DFT results

HSE06 gives zinc-blende InAs in F-43m (temperature: 300) a κ_L,c (300 K, BTE, HSE06) of 27.98 W/m·K. In experiments on InAs (F-43m), the thermal conductivity is 0.27 W/(cm K) (zincblende).